At the LAK level, Heusler Pd<sub>2</sub>ScAl (r2SCAN structure) (remark: the lattice has imaginary phonons at 295 K in one or more functionals) shows a mean Fermi velocity v<sub>F</sub> of 6.83 ×10⁵ m/s.

According to LC-ωPBE-D3(BJ)/SMD//B3LYP-D4 with no outer waters, the aqueous conversion of [Mn(NH2OH)(H2O)5]²⁺ (octahedral, sextet, ligand bound by 1 O on N, protonated at amine N) to [Mn(NH2OH)(H2O)6]²⁺ (capped trigonal prismatic, sextet, ligand bound by 1 amine N, protonated at O on N) (balanced by liquid water; ligand, in any protonation state: hydroxylamine) (remark: not checked against measurements) has a ΔG⦵ at 25 °C of 19.4 kJ/mol.